At the PBE level, ordered Ge₂.₅Si₀.₅N₄ (I-4) (+3% (001) biaxial strain, out-of-plane dimension fixed) shows a mean nearest-neighbour (NN) spacing of 1.849 Å, a shortest center-to-vertex distance in the Si coordination polyhedron of 1.792 Å and a maximum distance from Si to its first-shell neighbors of 1.792 Å. At the LDA level, BaPbZr₂O₆ (Pmm2) (+3% isotropic strain within the (001) plane) (remark: doubtful) shows an electron band mass of 0.71 m_0. According to PBE, BiRuO₃ (R3c) (remark: doubtful: it includes the strain energy of another functional's geometry) has an enthalpy of formation of -0.93 eV atom⁻¹. According to PBE, RbYS₂ (R-3m) (-2% isotropic strain within the (11-20) plane) has a calculated smallest valence-to-conduction band gap at the same k-point of 2.887 eV. At the GFN1-xTB (tight binding) level, NbW₃S₃Se₅ (Cm) (-1.5% uniaxial deformation along [001]) shows a density of states N(E) averaged over approximately EF ± 0.4 eV of 0.305 states/eV per atom, a ΔE vs. the undeformed cell of 1.977 meV/atom and a uniaxial stress (+ tensile, − compressive) of -2.424 GPa. According to PBE+D3(BJ), ZrTiTe4 (Cmc21) has a density of states N(E) averaged over approximately EF ± 0.4 eV of 0.630 states/eV per atom. According to BLYP+D3, wurtzite GaP (-0.8% uniaxial deformation along [0001]) has a ΔE vs. the undeformed cell of 0.793 meV/atom and a uniaxial stress (+ tensile, − compressive) of -1.488 GPa. According to PBEsol, Ga4PAs2Sb (R3m) (+3% biaxial strain in the (0001) plane) has a strain perpendicular to the (0001) plane of -1.372 %.